Simulation summary

wurtzite GaN [P6₃mc, no. 186], defect pair of a fluorine dopant on a nitrogen site and an iron dopant on a gallium site (FN–FeGa), charge +2, spin 5/2, about Cs symmetry, nucleus: Ga with 4 N at 1.93 to 1.96 Å, 3.2 Å from the atom with the most spin, mean of 2 alike, the higher in isotropic coupling's size of 2 such | HSE06 | nuclear quadrupole coupling constant (NQCC) of gallium-69 -7.51 MHz | EFG asymmetry (Vxx − Vyy)/Vzz 0.72 | atomic spin population (Voronoi partitioning) 0.012 electrons | atomic s spin population ρs (PAW sphere) 0.002 electrons | l = 1 component of the spin population in the atom's PAW sphere 0.006 electrons | atomic d spin population ρd (PAW sphere) 0.005 electrons
beta-Ga2O3 [C2/m], Li on Ga's site next to Sn on Ga's site, charge 0, spin 1/2, on the Ga site with 6 O at a mean 2.00 Å and the Ga site with 6 O at a mean 2.00 Å, about C1 symmetry, nucleus: Ga with 4 O at 1.81 to 1.90 Å, 1.9 Å from the atom with the most spin | PBEsol on HSE06 geometries | nuclear quadrupole coupling constant (NQCC) of gallium-69 17.2 MHz | atomic spin population (Voronoi partitioning) -0.003 electrons